Calculated properties

When a F substitutional on O in orthorhombic LiO2 (sublattice concentration 1/16) is calculated with PBE (remark: doubtful), the density of states within about 0.4 eV of the Fermi energy is 0.542 states/eV per atom.
When a trigonal TiSiC2(11-20) slab (space group P3m1) (t_film = 9.7 Å) is calculated with r2SCAN, the electron affinity is 3.2 eV.